ScCu$_4$Si$_2$ (P4$_2$/mnm) was studied in r²SCAN, where its V/N equals 13.5 Å³/atom. HgAsO$_3$ (P$\bar{3}$1m) was studied in r2SCAN+rVV10, where its total magnetic moment per atom equals 0.00 Bohr magnetons per atom. spinel Ni$_2$GeO$_4$ was studied in r2SCAN, quasi-harmonic to first order, where its r2SCAN-calculated average linear thermal expansivity at T = 300 K equals 5.9 ppm/K, its mean linear CTE (300–1000 K, r2SCAN) equals 7.5 ppm/K, its r2SCAN-calculated mean Grüneisen constant at 300 K equals 1.18 and its (∂P/∂T)_V at 300 K (r2SCAN) equals 3.65 MPa/K. CaScBi (I4/mmm) was studied in r²SCAN, where its bulk modulus equals 47 GPa. Hf$_2$Te$_3$ (R$\bar{3}$) was studied in r²SCAN, where its net transport spin polarization along the majority-spin direction equals 0.00 %, its lowest Drude plasma frequency in any crystal direction equals 0.76 eV, its largest plasma energy ħω_p along any direction equals 3.19 eV, its ρ × λ equals 32.2 10⁻¹⁶ Ω m², its ρ$_{0λ}$ along the optimal transport axis equals 22.3 10⁻¹⁶ Ω m² and its ρ$_{0λ}$ along the worst transport axis equals 294.6 10⁻¹⁶ Ω m². ordered Hg$_{0.5}$Cd$_{0.5}$Te (R3m) was studied in HSE06, where its theoretical VBM–CBM gap equals 0.54 eV. NiIrF$_6$ (R$\bar{3}$) was studied in r²SCAN, where its formation energy equals -1.89 eV atom⁻¹. In$_2$Mo$_3$O$_{12}$ (Pbcn) was studied in r2SCANh, where its static dielectric constant equals 6.2. Within r2SCAN, from the Fermi surface, Cr5B2P (I4/mcm) is found to have an average Drude plasma frequency of 2.81 eV. HoAlO$_3$ (211) (Pm$\bar{3}$m) was studied in r²SCAN (remark: perhaps lowered by a distortion), where its surface energy equals 1.39 J m⁻². Within HSE06, of the electrons alone, at long wavelengths, ZnZrNb$_2$O$_8$ (C2/c) is found to have a birefringence δ of 0.132 and a refractive index of 2.165. Within Boltzmann equation in the hybrid HSE06, with Sr's mass set to 40.1, SrPtO$_3$ (Cmcm) (temperature: 300, mass of: Sr, mass: 40.1) is found to have a coherence fraction κ$_C$/κ$_L$ at 300 K (HSE06 phonon BTE, one element's mass changed) of 0.59 %, a relative contribution of four-phonon processes to the scattering of heat-carrying modes at 300 K, from the HSE06 Boltzmann transport equation with the atomic mass of one element modified of 3.9 %, a κ$_L$-weighted median phonon MFP at 300 K (HSE06 BTE, one element's atomic mass modified) of 57.4 nm, an a-axis lattice thermal conductivity at 300 K (BTE, HSE06, atomic mass of one element modified) of 56.92 W/(m K), a HSE06 phonon thermal conductivity in the b direction at 300 K from Boltzmann transport theory with one element's mass artificially altered of 12.65 W/(m K) and a lattice thermal conductivity along the c axis at 300 K (BTE, HSE06) with the atomic mass of one element altered of 23.68 W/(m K). Within r2SCAN+rVV10, HgZnTe2 (I-42d) is found to have a V/N of 31.1 Å³/atom. ordered HgTe$_{0.8}$Se$_{0.2}$ (R3m) was studied in r2SCAN+rVV10 (remark: only rough, in a semimetal), where its ratio of the second-largest to the largest principal plasma energy equals 1. Within r²SCAN, TmCoSi$_2$ (001) (Cmcm) (spin polarisation off) is found to have a surface energy of 1.61 J m⁻². Within r²SCAN, TiWRe (103) (P4mm) is found to have a surface energy of 3.17 J m⁻². AgSbTe (100) (C2/m) was studied in r²SCAN, where its work function equals 4.49 eV. CaBe$_2$N$_2$ (001) (I4/mcm) was studied in r2SCAN+rVV10 (remark: may be polar), where its surface energy equals 2.28 J m⁻². Mn$_3$Pd$_7$ (20$\bar{1}$) (C2/m) was studied in r²SCAN, where its work function equals 4.58 eV. Within Boltzmann equation in r2SCAN, La$_3$GaO$_6$ (Cmc2$_1$) is found to have a ratio of coherence conductivity κ$_c$ to total lattice thermal conductivity κ$_L$ at 300 K (BTE with the r2SCAN functional) of 11.48 %, a ratio of largest to smallest principal lattice thermal conductivity at 300 K from the phonon Boltzmann equation at the r²SCAN level of 1.65, a smallest eigenvalue of the κ$_L$ tensor at 300 K (r2SCAN-BTE) of 2.54 W/(m K), a mean phonon Γ/ω (r2SCAN, 300 K) of 2.6 % and a lattice thermal conductivity (κ$_{xx}$ + κ$_{yy}$ + κ$_{zz}$)/3 at 300 K (r2SCAN, BTE) of 3.23 W/(m K). Within r2SCAN+U, with HSE06's ε∞, MgVO$_2$ (R$\bar{3}$m) is found to have a highest zone-centre phonon wavenumber with the longitudinal-optical (LO) correction of 694 cm-1 and a greatest of the three principal refractive indices of 2.08. Within r²SCAN, the (110) surface of Li4Ba3As4 (Immm) is found to have an IP of 2.47 eV. Mo$_3$Cr$_2$MnB$_4$ (Amm2) was studied in r²SCAN, where its total magnetic moment per atom equals 0.00 Bohr magnetons per atom. Within r2SCAN+rVV10, Mg2HgSe3 (Imm2) is found to have an elastic shear modulus of 15 GPa and a Young's modulus of elasticity of 42 GPa.